Computed values

Formula, Case, Functional, d_min(N_molecule–W_surface) [Å], Maximum Si-N bond elongation upon adsorption [%], Bader charge of the adsorbate [e]
bare tungsten(110), "(tert-butyl)(dimethylamino)dimethylsilane adsorbed, 1.13 nm² cell", r2SCAN+rVV10, 2.48, 6, -0.09